Calculated properties

[DFT-r2SCAN] CSi₂ (P3m1, trigonal): density of states within about 0.4 eV of the Fermi energy = 0.190 states/eV per atom